Calculated properties

Compound; Symmetry; System; Theory; Remark; Result
uranyl metaborate; C2/c; sheet, thickness 1 layer; EV93; -; ionization energy 7.49 eV
Zr2VFe3; P63/mmc; (10-10) surface, 13.0 Å film; DFT (PBEsol); doubtful; work function 3.63 eV
K2Ag2TiSe4; C222; Sr substitutional on K (SrK), substituted fraction x = 1/8; PBEsol0; -; "calculated widest gap near the Fermi level 1.371 eV; calculated gap between filled and empty levels 0.985 eV; net spin moment of the cell 1 μB; largest spin moment on one atom 0.411 μB"
Li3H3N2; Pm; S substitutional on N (SN) (4-fold site), substituted fraction x = 1/8; MGGAC; -; largest spin moment on one atom 0.073 μB
Ba2V5O9; P4/mmm; -; r²SCAN+rVV10; -; density of states within about 0.4 eV of the Fermi level 0.355 states/eV per atom
KPbP; P6_3mc; -; DFT (PBEsol); -; "elastic constant C13 14.47 GPa; elastic constant C33 32.06 GPa; elastic constant C44 13.32 GPa; Poisson's ratio (Hill average) 0.248"
Ga4Al2In2Te3SeS4; Cm; -; rev-vdW-DF2; -; "mean distance from Se to its 3 nearest neighbours 2.500 Å; mean distance from Te to its 3 nearest neighbours 2.643 Å"
Al3InCu2; Fmm2; -; r²SCAN+D3(BJ); doubtful: it includes the strain energy of another functional's geometry; energy of mixing from Al2Cu and In2Cu in the I4/mcm structure 64.26 meV/atom
ErNiC2; Amm2; -; hybrid DFT (HSE06); -; "density of states within about 0.2 eV of the Fermi level 0.170 states/eV per atom; spin polarisation near the Fermi level 2.80 %; largest spin moment on one atom 3.003 μB"
Zn4Ga6Al5In; C2/m; -; DFT (PBEsol); -; formation energy 0.06 eV/atom
LaZnF5; C2/c; neutral O interstitial, 28-atom cell, from the pure elements; DFT (r2SCAN); -; formation energy 2.40 eV
Al7P3As4; R3m; neutral Al monovacancy (VAl) (site 5 of 7), 42-atom cell, chemical potentials of the pure elements; DFT (PBEsol); -; formation energy 4.08 eV
Zr6Al2P; P-62m; neutral Zr monovacancy (VZr) (11-fold site), 27-atom simulation cell; DFT (r2SCAN); -; density of states within about 0.4 eV of the Fermi level 0.849 states/eV per atom
RuSbAs; P21/c; (010) surface, 16.1 Å film; HSEsol; -; calculated band gap 0.47 eV
La3GaAl3; P-1; -; hybrid DFT (HSE06); doubtful: the cells may differ in a second way, such as a distortion that only some of them made, so their differences needn't come from the stated change; density of states within about 0.4 eV of the Fermi level 0.482 states/eV per atom
LaRhSi; P2_13; -; hybrid DFT (HSE06); -; density of states within about 0.4 eV of the Fermi level 0.307 states/eV per atom